Calculations on Ti2MoAl [Fm-3m] with DFT (PBE) yield a density of states N(E) averaged over approximately EF ± 0.2 eV of 0.702 states/eV per atom and an average band velocity magnitude at EF of 3.205 10⁵ m/s.
With DFT (PBEsol), we obtain for a neutral nitrogen interstitial in Mg3NF3 [Pm-3m, cubic] (supercell of 28 atoms) a calculated widest gap in the density of states around EF of 2.018 eV and a calculated gap between the highest occupied and lowest unoccupied levels of 0.000 eV.
With DFT (PBEsol), we obtain for a neutral vacancy on the indium sublattice in In4CdZnO8 [F-43m, cubic] (supercell of 28 atoms) a net spin magnetic moment per cell of 3 Bohr magnetons and a max. atomic spin moment ms of 0.408 Bohr magnetons.
Calculations on Al2BaTe4(100) [I422, tetragonal] (8.5 Å thick film) with hybrid DFT (HSE06) yield a calculated Eg^dir of 2.857 eV.
With MACE-MPA-0+D3(BJ) (machine-learned potential), we obtain for 2H-gallium antimonide(10-10) (15.2 Å thick film) a specific surface energy of 0.60 J/m².
With DFT (r2SCAN), we obtain for GaAl5N6 [P31m, trigonal] a heat of formation of -1.47 eV atom⁻¹.
Calculations on a neutral Al vacancy (next to 1 As and 3 P) in Al2AsP [P3m1] (32-atom cell, from the pure elements) with DFT (PBE) (remark: doubtful: it includes the strain energy of another functional's geometry) yield an E_form of 4.44 eV.
Calculations on Mn6MgGe6 [P6/mmm, hexagonal] with DFT (r2SCAN) yield a mean atomic volume of 14.3 Å3/atom.
Calculations on Sn2SiGeO8 [I-4, tetragonal] with DFT (PBE) yield an average electron effective mass of 0.19 m_0.
With DFT (r2SCAN), we obtain for ZnAsS [Pnma, orthorhombic] a mean atomic volume of 22.6 Å3/atom.
With DFT (PBEsol), we obtain for Si substituting for P in In3P2As [P-3m1] (1 in 8) a density of states N(E) averaged over approximately EF ± 0.4 eV of 0.454 states/eV per atom.
With PBE+D3(BJ), we obtain for bromine incorporated on the selenium sublattice in GaInSeTe [R3m, rhombohedral] (25% Br doping) a cell parameter a of 4.109 Å, a ⟨dNN⟩ (dopant site, 3-fold coordination) of 2.780 Å and a relative variation of the volume per atom of 3.071 %.
Calculations on Nb3Ti7Si6 [P-62m, hexagonal] with DFT (r2SCAN) yield a cell parameter a of 7.485 Å and a c-axis length of 5.103 Å.
Calculations on Pt2SnSe6 [P-3m1, trigonal] with r²SCAN+D3(BJ) yield a cell parameter a of 3.758 Å and a c-axis length of 16.75 Å.
In the lab, AgCl (Fm-3m) shows a formation enthalpy of -127.1 kJ/mol (298 K). With DFT (r2SCAN), we obtain for chlorargyrite (silver chloride) a heat of formation of -0.62 eV atom⁻¹.
Calculations on β-quartz germania with DFT (r2SCAN) yield an average electron effective mass of 0.39 m_0.